Calculated properties

compound  space group  case  method  remark  result
ordered Ge1.5Si1.5N4  P-6, No. 174  -1.2% isotropic strain within the (0001) plane  HSE06  -  theoretical smallest direct gap 4.959 eV
Cs2 Li3 O4 V1  Ibam, No. 72  -  r²SCAN  -  net magnetic moment 0.20 μB/atom
wurtzite MgO  -  uniaxial [11-20] strain of +1.6%, laterally clamped  GGA-PBEsol  -  mean distance to the nearest neighbour 1.985 Å; shortest distance from O to its first shell of neighbours 1.985 Å; longest distance from O to its first shell of neighbours 2.002 Å
Pd1 Ru2 Si3  P4mm, No. 99  -  LDA  -  density of states within about 0.4 eV of the Fermi level 0.509 states/eV per atom
YSc2InN4  I4/mmm  -2.4% uniaxial strain along [110]  LDA  -  volume 12.0 Å³/atom
ordered SbTe0.5Se0.5  P3m1, No. 156  -1% isotropic strain within the (0001) plane  r2SCAN+D4  doubtful: the gap is so narrow that the bands may be crossed or inverted  theoretical smallest direct gap 0.124 eV
As1 Na1  P2_12_12_1, No. 19  -  LDA  -  hole mass (harmonic mean over directions) 0.551 m_e
Ag1 Pd1 Sn1  I4/mmm, No. 139  -  GGA-PBEsol  -  density of states within about 0.2 eV of the Fermi level 0.336 states/eV per atom; shear modulus (Hill average) 33.28 GPa; Young's modulus (Hill average) 91.43 GPa; elastic constant C11 148.3 GPa; elastic constant C12 120.7 GPa; elastic constant C13 99.26 GPa